F⁻ production by DEA to gas-phase C$_2$F$_5$COF with CF$_3$CF$_2$CO as the neutral fragment, parent molecule: pentafluoropropionyl fluoride / B2GP-PLYP-D3(BJ)//ωB97X-D3(BJ) (remark: not checked against measurements) / thermochemical threshold energy at 0 K: 1.59 eV
Cl atom elimination from ScCl$_2$Br upon gas-phase electron capture to leave the ScClBr⁻ anion / ωB97M-V//ωB97X-D3(BJ) (remark: not checked against measurements) / thermochemical threshold energy at 0 K: 3.45 eV